Computed values

Within rev-vdW-DF2, the band of the Si-O stretch of OH bonded to Si (2 modes per cell) at the reacting site before the step O-Ru(C5H5)* + H2O → O-Ru(OH)* + CpH (earlier: RuCp2 binds at O-H and loses Cp as CpH) on α-cristobalite SiO₂(101) surface with 4.9 single silanol groups per nm² (slab model with a cell area of 1.6 nm²) is found to have a mean length of the stretching bonds of 1.641 Å.